Calculated properties

monoclinic CaNiSi2O6 (C2/c) by r2SCAN+U → net moment 0.0 μB per atom
rhombohedral Nb2Zn3Al (R-3m) by r2SCAN → net moment 0.0 μB per atom
warwickite-type MgFeO(BO3) by r2SCAN+U → net moment 0.0 μB per atom
BaPb(BO3)2 (R-3) by r2SCAN → net moment 0.0 μB per atom